r2SCAN+rVV10 run on C22H18CuLu2N2O18 (P-1), (01-2) surface, ending in 2 H over H (out of HO), half a plane of C, O (out of HO), O and C3H, from the bulk band edges finished: IP = 5.61 eV
r2SCAN with HSE06 band edges run on SrNiF6 (R-3m), Ni vacancy (remark: further charges may be stable) finished: emission FWHM at 300 K for hole capture in charge state -2 = 0.48 eV